At the r²SCAN+U level, CaLaFe$_2$O$_6$ (No. 31) shows a V$_{zz}$(Ca) of -1.97 ×10²¹ V/m², an asymmetry parameter of the electric field gradient at Ca of 0.38, an absolute value of the nuclear quadrupole coupling constant of calcium of 1.95 MHz, a max. NQR freq. (Ca) of 0.411 MHz, a V$_{zz}$(La) of -9.72 ×10²¹ V/m² and an asymmetry parameter of the electric field gradient at La of 0.56.
According to r²SCAN, Cu3Mo2O9 (P-1) has an electron effective mass in a direction tilted 31 degrees from the perpendicular to the ab plane of 11 m0.
According to r²SCAN, LiB$_6$C (No. 38) has a nearest-neighbour spacing d(C–C) of 1.37 Å, a shortest B–C bond length of 1.58 Å, a nearest-neighbour spacing d(B–B) of 1.72 Å and a shortest Li–C bond length of 2.22 Å.
According to r²SCAN shifted to the HSE06 gap, BaAgZnF7 (P21/c) has a theoretical onset energy in excess of the band gap E$_g$ of 0.04 eV, a direct-transition absorption onset at α = 10 × 10⁴ cm⁻¹ of 2.94 eV, a direct optical absorption coefficient α at λ = 589 nm of 0.00 per μm and a η$_{max}$ of an ideal 0.5 μm thick solar cell (direct transitions only) of 8.1 %.
According to HSE, CdCeNa2O4 (P2/m) has a theoretical bandgap of 3.87 eV.
At the r²SCAN level, cubic perovskite RbYbF$_3$ shows an Yb 5d projected DOS at the Fermi level (states/eV per Yb atom) of 0.003, an Yb 4f projected DOS at the Fermi level (states/eV per Yb atom) of 3.18 and a F 2p projected DOS at the Fermi level (states/eV per F atom) of 0.010.
According to r²SCAN, Ti8C3P2N3 (P-3m1) has a ρ × λ (worst axis) of 38.6 ×10⁻¹⁶ Ω m².
According to r²SCAN shifted to the HSE06 gap, CdBeSe2 (I-42d) has a long-wavelength refractive index of 2.45, a high-frequency dielectric constant ε$_∞$ of 5.99, a real refractive index (589 nm) of 2.59, an optical birefringence (λ → ∞) of 0.083, a birefringence at 589 nm of 0.099 and an Abbe number V$_d$ of 12.